DFT results

According to r2SCAN, Ta$_{2}$AlO$_{6}$(001) surface (space group P4$_{2}$/mnm) (thickness t = 13.4 Å) has an E$_{surf}$ of 1.99 J m⁻².

At the r2SCAN level, CsRbBi$_{2}$S$_{4}$(100) surface (space group C2) (thickness t = 7.8 Å) shows an E$_{surf}$ of 0.17 J m⁻².

According to HSE12s, WRu$_{5}$(10-10) surface (space group P-62m) (thickness t = 16.3 Å) (remark: doubtful: it includes the strain energy of another functional's geometry) has an E$_{surf}$ of 3.59 J m⁻².

According to MACE-MPA-0 (machine-learned potential), Sr$_{2}$PtAl(11-20) surface (space group R3m) (thickness t = 4.3 Å) has an E$_{surf}$ of 0.46 J m⁻².

According to PET-OMat-S (machine-learned potential), MnCr$_{2}$WO$_{8}$(100) surface (space group Cmmm) (thickness t = 9.5 Å) (remark: not the ground state) has an E$_{surf}$ of 1.07 J m⁻².

At the SevenNet-l3i5 (machine-learned potential) level, Y$_{2}$Te$_{3}$(010) surface (space group Fddd) (thickness t = 12.1 Å) shows an E$_{surf}$ of 0.33 J m⁻².

According to rev-vdW-DF2, Nb$_{4}$VIr$_{5}$(110) surface (space group P4/mmm) (thickness t = 8.0 Å) (remark: doubtful: it includes the strain energy of another functional's geometry) has an E$_{surf}$ of 3.17 J m⁻².

At the r2SCAN+SOC level, BaZnP(100) surface (space group C2/m) (thickness t = 11.4 Å) shows an E$_{surf}$ of 0.72 J m⁻².

According to HISS, Hf$_{4}$RhPd(100) surface (space group Cmmm) (thickness t = 9.2 Å) (remark: doubtful: it includes the strain energy of another functional's geometry) has an E$_{surf}$ of 1.94 J m⁻².

According to PBEsol, MnNi$_{2}$Al$_{3}$(110) surface (space group P4/mmm) (thickness t = 4.0 Å) has an E$_{surf}$ of 1.95 J m⁻².

According to HSE06, LaFe$_{2}$Si(11-20) surface (space group R-3m) (thickness t = 6.1 Å) (remark: doubtful: it includes the strain energy of another functional's geometry) has an E$_{surf}$ of 1.23 J m⁻².

At the HISS level, BaAgVTe$_{3}$(010) surface (space group P2$_{1}$/m) (thickness t = 8.5 Å) (remark: doubtful: it includes the strain energy of another functional's geometry) shows an E$_{surf}$ of 0.47 J m⁻².